We ran HSE06 on Al substituting for Si in orthorhombic tridymite (SiO2) (C2221) (1 in 12) and found that its calculated widest gap near the Fermi level is 6.549 eV, its calculated gap between filled and empty levels is 0.308 eV, its net spin moment of the cell is 1 μB and its largest spin moment on one atom is 0.235 μB. As measured, undoped SiO2 (quartz, P3121) has a band gap of 9.0 eV (approximate). We ran r²SCAN on a neutral zinc vacancy defect in Mg3ZnO4 (#65) (32-atom cell) and found that its mean outward shift of the defect site's first shell of neighbours is 0.112 Å and its largest shift of a host atom is 0.118 Å.